At the r2SCAN+rVV10 level, amorphous Ge–Sb–Te–S (19 at.% Ge, 36 at.% Sb, 28 at.% Te and 17 at.% S) (remark: a learned potential made the glass) shows a material density of 5.29 g/cm³.